We ran r²SCAN+rVV10 on a surface Mo atom (bonded to 10 Mo, and to Cl and Mo of the adsorbate; level with the adsorbate-free surface's top heavy atom; one of 2 alike) beside intact adsorbed MoCl5 on bare Mo(110) (coverage 0.89 per nm²) (remark: may be in another magnetic state; at best metastable, as a reacted form is lower) and found that its minimum Mo–Mo bond length is 2.64 angstrom, its Mo-Mo bond length (max) is 3.19 angstrom, its Mo–Cl(ads) bond length is 2.52 angstrom and its Mo–Mo(adsorbate) bond length is 2.59 angstrom.